SiI4 adsorbed on amorphous SiO2 with 4.1 OH per nm², coverage 0.69 per nm², intact / rev-vdW-DF2//r²SCAN+rVV10 (remark: the same calculation in r2SCAN+rVV10 missed its lab check; one small patch, and a learned potential made the glass; the surface is metastable, as it has a lower form) / adsorbate binding energy E_b (more negative = stronger binding) -0.69 eV
MgCp2 adsorbed on 4H-SiC(0001), with one OH on each top Si atom, coverage 1.02 per nm², intact / RPBE-D3//r²SCAN+rVV10 (remark: not checked against measurements; an idealized termination) / adsorbate binding energy E_b (more negative = stronger binding) -0.47 eV
HF adsorbed on fluorinated α-Al2O3(0001) with 5.1 terminal F and 5.1 bridging F per nm², coverage 0.73 per nm², intact / r²SCAN+rVV10 (remark: not checked against measurements; a bond of the surface opens) / adsorbate binding energy E_b (more negative = stronger binding) -0.90 eV
NH3 adsorbed on bare GaAs(110), coverage 0.74 per nm², intact / RPA@PBEsol//r²SCAN+rVV10 (remark: this method missed its lab check) / adsorbate binding energy E_b (more negative = stronger binding) -1.19 eV
aniline adsorbed on bare monoclinic HfO2(-111), coverage 0.76 per nm², intact / r²SCAN+rVV10 in VASP / adsorbate binding energy E_b (more negative = stronger binding) -1.82 eV
SF6 adsorbed on Si(100)-(2×1), with one NH2 and one H on each dimer, and every NH2 on the same side of the row, coverage 0.85 per nm², intact / r²SCAN+rVV10 (remark: not checked against measurements; at best metastable, as a reacted form is lower in r2SCAN+rVV10) / adsorbate binding energy E_b (more negative = stronger binding) -0.23 eV
SiMe3(NMe2) adsorbed on bare Ge(100), with buckled dimers (p(2×2)), coverage 0.78 per nm², intact / RPA+rSE@PBEsol//r²SCAN+rVV10 (remark: not checked against measurements) / adsorbate binding energy E_b (more negative = stronger binding) -1.43 eV
PH3 on θ-TaN(0001) carrying a complete NH overlayer in the lattice sites of the next N layer, coverage 1.12 per nm², intact / vdW-DF2 (remark: not checked against measurements; an idealized termination) / adsorbate binding energy E_b (more negative = stronger binding) -0.22 eV
H2O adsorbed on Ru(10-11) / optB88-vdW//rev-vdW-DF2 (remark: the same calculation in rev-vdW-DF2 missed its lab check) / adsorption energy ΔE_ads (exothermic negative) -0.66 eV
AlMe2Cl adsorbed on bare zinc-blende ZnS(110), coverage 0.82 per nm², intact / RPBE-D3//r²SCAN+rVV10 (remark: the same calculation in r2SCAN+rVV10 missed its lab check; counts from the monomer, though the vapour can be largely dimers) / adsorbate binding energy E_b (more negative = stronger binding) -1.41 eV
TiCl4 precursor or reactant on an unpassivated monoclinic ZrO2(001) surface, coverage 0.93 per nm², intact / r²SCAN+rVV10 (remark: not checked against measurements; the surface is metastable, as it has a lower form; at best metastable, as a reacted form is lower in r2SCAN+rVV10) / adsorbate binding energy E_b (more negative = stronger binding) -3.04 eV
phenol adsorbed on bare Ir(111), coverage 0.98 per nm², intact / r²SCAN+rVV10 (remark: this method missed its lab check) / adsorbate binding energy E_b (more negative = stronger binding) -2.49 eV
MoO2Cl2/a-InGaZnO4, clean amorphous surface, coverage 0.86 per nm², intact / r²SCAN+rVV10 (remark: not checked against measurements; partly dissociated, with a bond stretched by over 18%; one small patch, and a learned potential made the glass; at best metastable, as a reacted form is lower in r2SCAN+rVV10) / adsorbate binding energy E_b (more negative = stronger binding) -3.07 eV
SiMe3(OMe) adsorbed on β-Si3N4(0001) with 6.0 NH2 and 6.0 NH per nm², coverage 0.67 per nm², intact / HSE06-D3//r²SCAN+rVV10 (remark: not checked against measurements) / adsorbate binding energy E_b (more negative = stronger binding) -0.54 eV
Ti(OMe)4 adsorbed on Si0.5Ge0.5(100)-(2×1), with one H on each dimer atom, coverage 0.82 per nm², intact / HSE06-D3//r²SCAN+rVV10 (remark: not checked against measurements; one random arrangement of the alloy; counts from the monomer, though the vapour can be largely dimers) / adsorbate binding energy E_b (more negative = stronger binding) -0.68 eV
CH3C(CH2)CH3 adsorbed on the (100) facet of RuAl with Al as the terminating layer / rev-vdW-DF2 (remark: this method missed its lab check) / adsorption energy ΔE_ads (exothermic negative) -0.82 eV / reaction energy of formation from gaseous CH4 and gaseous H2 2.47 eV
Mo(111) with adsorbed HCHO / r²SCAN+rVV10//rev-vdW-DF2 (remark: the same calculation in rev-vdW-DF2 missed its lab check) / adsorption energy ΔE_ads (exothermic negative) -2.46 eV / formation energy w.r.t. CH4(g) + H2O(g) + H2(g) 0.15 eV
pyridine adsorbed on diamond(100)-(2×1), with one H on each dimer atom, coverage 0.99 per nm², intact / rev-vdW-DF2//r²SCAN+rVV10 (remark: not checked against measurements) / adsorbate binding energy E_b (more negative = stronger binding) -0.35 eV
MeNH2 adsorbed on bare Cu(111), coverage 1.14 per nm², intact / rev-vdW-DF2 (remark: the same calculation in r2SCAN+rVV10 missed its lab check) / adsorbate binding energy E_b (more negative = stronger binding) -0.83 eV
CH3 adsorbed on Ni(111) / r²SCAN+rVV10//rev-vdW-DF2 (remark: the same calculation in rev-vdW-DF2 missed its lab check) / adsorption energy ΔE_ads (exothermic negative) -2.16 eV / reaction energy of formation from gaseous CH4 and gaseous H2 0.19 eV
Ni(CO)4(ads) on (Al,Ni)-terminated NiAl(110) (Ni precoverage = 22.4 atoms/nm²), 0.94 nm² cell / r²SCAN+rVV10//rev-vdW-DF2 (remark: the same calculation in rev-vdW-DF2 missed its lab check on clean surfaces; the surface itself rearranges; may include the slab's own magnetism; an adsorbed state may be short-lived; it may split as it lands) / adsorption energy ΔE_ads (exothermic negative) -3.11 eV
Pt(111) with adsorbed HF / optB88-vdW//rev-vdW-DF2 (remark: the same calculation in rev-vdW-DF2 missed its lab check) / adsorption energy ΔE_ads (exothermic negative) -0.19 eV
Al(CH3)F2 adsorbed on the Al/Co-terminated CoAl(110) surface / RPBE//rev-vdW-DF2 (remark: the same calculation in rev-vdW-DF2 missed its lab check; some starts fell apart, so it may be short-lived) / adsorption energy ΔE_ads (exothermic negative) -0.95 eV / formation energy w.r.t. Al(s) + CH4(g) + HF(g) + H2(g) -2.83 eV
BH2OC(CF3)(CHC(CF3)(O)) adsorbed on the Rh(111) surface / r²SCAN+rVV10//rev-vdW-DF2 (remark: the same calculation in rev-vdW-DF2 missed its lab check; a bond is so stretched that an adsorbate may be little more than its pieces; some starts fell apart, so it may be short-lived; the slab's lower magnetic state isn't used) / adsorption energy ΔE_ads (exothermic negative) -3.14 eV / formation energy with respect to gaseous BH3, H2O, CH4, HF and H2 5.85 eV